Simulation summary

| compound | space group | functional | average volume per atom [Å3/atom] |
|---|---|---|---|
| PtPd$_{2}$Y$_{8}$ | C2/m, No. 12 | r²SCAN | 27 |